First-principles data

[r2SCAN] CoGe₄La₂Pt₃ (#115), ferromagnetic: mean density of states in a window of roughly ±0.4 eV centred on EF = 0.462 states/eV per atom, spin polarization near the Fermi level = 0.29 %, largest local magnetic moment (spin contribution) = 1.388 Bohr magnetons
[CAM-B3LYP] ordered GeS₁.₅Se₀.₅ (#8): theoretical bandgap energy = 5.5 eV
[r²SCAN+rVV10] ζ-FeZn₁₃, -1.2% biaxial strain parallel to (001): mean density of states in a window of roughly ±0.4 eV centred on EF = 0.272 states/eV per atom
[HSE06] CrNiSb₂ (#194) (remark: not the ground state): bulk modulus K = 74 GPa
[PET-OMAD-S (machine-learned potential)] AgNbO₆W (#113): atomic volume = 13 Å³/atom
[PBEsol] Al₂AsGaN₂ (#156): mean density of states in a window of roughly ±0.4 eV centred on EF = 0.152 states/eV per atom
[PBEsol] Mg₂Pb₃S₈Sn₃ (#8): formation energy per atom = -0.7 eV per atom
[BEEF-vdW] HgMg₃Se₈Zn₄ (#156), -1% biaxial strain parallel to (0001): atomic volume = 26 Å³/atom
[r2SCAN] Hf2MnS4 (C2/m): formation energy per atom = -1.6 eV per atom
[r2SCAN] Ag₃C₆CdKN₆ (#149), +0.5% biaxial strain parallel to (0001): electron band mass = 0.58 m_0
[r2SCAN] rocksalt cerium nitride, +0.5% biaxial strain parallel to (111): unit cell dimension a = 5.046 Å, density ρ = 7.969 g/cm3, average nearest-neighbour interatomic distance = 2.523 Å, minimum distance from N to its nearest neighbors = 2.523 Å, largest N–ligand distance in the first coordination shell = 2.523 Å, perpendicular strain ε⊥ along the (111) normal = -0.409 % [experiment: unstrained CeN (B1, Fm-3m): a = 5.021 Å; unstrained CeN (Fm-3m): density = 7.89 g/cm³]
[PBEsol+SOC] triuranium octoxide (#65), +1.5% biaxial strain parallel to (010) (remark: doubtful): mean density of states in a window of roughly ±0.4 eV centred on EF = 0.955 states/eV per atom, largest local magnetic moment (spin contribution) = 0.453 Bohr magnetons, maximum absolute m_orb over all atomic sites = 0.693 Bohr magnetons
[LDA] A15 InNb₃, +2% biaxial strain parallel to (001): mean density of states in a window of roughly ±0.2 eV centred on EF = 1.578 states/eV per atom
[AK13] SrCaFeN2 (C2/m), -1.5% uniaxial strain along [100]: largest local magnetic moment (spin contribution) = 3.048 Bohr magnetons
[r2SCAN] neptunium (#129), +3% (001) biaxial strain, out-of-plane dimension fixed (remark: without LO-TO splitting): highest Γ-point phonon frequency = 128 cm⁻¹
[SCAN+rVV10] C₈H₁₂Cl₄N₄O₂V₂ (#2): total magnetic moment per atom = 0.1 Bohr magnetons per atom